Calculated properties

Crystal  Symmetry  Theory  Bulk modulus [GPa]
Hf2CPo  P63/mmc  DFT (r2SCAN)  138
ScHf₃N₄  R3̄m, rhombohedral  DFT-LDA  281